With DFT-r2SCAN, we obtain for intermetallic Ba₆AuZn₅ [Cmmm] a field gradient Vzz (Au) of -5.38 ×10²¹ V/m², a field gradient's asymmetry (Au) of 0.18, a quadrupole coupling size (Au) of 71.2 MHz and a highest NQR line (Au) of 35.8 MHz.
Calculations on intermetallic ZrTi₄Ga₂ [Cmmm] with DFT-r2SCAN (remark: The state that began with all its spins parallel has lost its moments, and lies 21 meV per spin above this order in r2SCAN, which is far less than parallel spins do in the model. So its spins don't follow the model, and none of these values can be relied on) yield a Curie Weiss temperature of -37 K.